Calculations on an O atom (bonded to 2 Ga and 1 Zn at 1.83 to 1.97 Å) in amorphous InGaZnO4 of low density (5.24 g/cm³) (defect-free, quenched sample 5) with LAK on r2SCAN geometries (remark: such values missed their lab check; a learned potential made the glass) yield a C_Q(¹⁷O) of 4.47 MHz.